First-principles data

[rev-vdW-DF2] SiH3 adsorbed on the Si-terminated (111) face of C54-type TiSi2 after preadsorption of 15.4 F atoms per nm², surface cell area 1.36 nm² (remark: the surface itself rearranges; the layer rearranges into a lower form than its reference; the layer has a lower arrangement that the search missed; may include a further rebuilding of the surface): net Bader charge on the adsorbate = 0.33 e, work function change on adsorption = -0.23 eV, highest harmonic wavenumber of the adsorbate = 2198 cm-1
[r2SCAN with semicore states] amorphous In-Ga-Zn oxide (In:Ga:Zn = 1:4:1), Ga atom (bonded to 4 O at 1.82 to 1.88 Å) (the lower in coupling of 2 such), defect-free, quenched sample 5 (remark: such values missed their lab check; a learned potential made the glass): quadrupole coupling C_Q of ⁷¹Ga = -9.9 MHz
[PBEsol on HSE06 geometries] ordered Hf0.5Zr0.5O2 [#7], tungsten substitutional on hafnium, polar orthorhombic phase, Hf and Zr in alternate (001) planes, charge 0, spin 1, about C1 symmetry, nucleus: Hf with 7 O at 2.05 to 2.25 Å, 3.53 Å from the atom with the most spin: net spin on the atom (in its Voronoi cell) = 0.005 electrons
[DD-r2SCAN] diamond cubic Si [Fd-3m], Sn on Si's site next to Zn on Si's site, net spin 0 μB at charge 0 and 1 μB at charge -1: mass-weighted displacement ΔQ between the charge states (0/-1) = 1.17 amu^½ Å, largest displacement of an atom between the charge states (0/-1) = 0.06 Å
[ωB97X-D3(BJ)] gaseous BMe2(Me-amd), name: (N,N'-dimethylacetamidinato)dimethylborane: zero-point energy = 5.745 eV
[HISS] monoclinic ZrO2, nitrogen interstitial defect, spin state with total moment 1 μB for defect charge +2 and 0 μB for defect charge +1 (remark: such values missed their lab check): relaxation energy (charge +2, from the geometry of charge +1) = 1.97 eV, Huang Rhys factor (charge +2, from the geometry of charge +1) = 48, effective phonon energy (charge +2, along the +2/+1 configuration coordinate) = 38 meV, relaxation energy (charge +1, from the geometry of charge +2) = 2.13 eV, Huang Rhys factor (charge +1, from the geometry of charge +2) = 34, effective phonon energy (charge +1, along the +2/+1 configuration coordinate) = 60 meV
[PBEsol ΔSCF on r2SCAN+rVV10 geometries] F-covered AlN(0001) (3 F per 4 topmost Al), C atom (bonded to 3 H and Ga) of intact adsorbed GaMe3, coverage 1.00 × 10¹⁴ cm⁻² (remark: its lab check passed, but had no case like this; the slab has an unscreened polarization field; the slab's own field lowers the top's lines by roughly 0.55 eV against the substrate's; at best metastable, as a reacted form is lower; a bond of the surface opens): core-level C 1s binding energy (from the vacuum level of the adsorbate-free surface, calibrated to one measured line) = 289.66 eV
[PBEsol] polar orthorhombic ZrO2 (space group Pca2_1) with 3.12% of the cations replaced by Ca and 3.12% by W, σ = 0, Zr30CaWO64 SQS (one configuration), homogeneous P reversal through P4_2/nmc (remark: not checked against measurements): switching barrier = 31.5 meV per formula unit, energy of the reversed state relative to the start, with the dopants left in place = -3.2 meV per formula unit, spontaneous polarization (half the charge switched along c) = 53.6 μC/cm²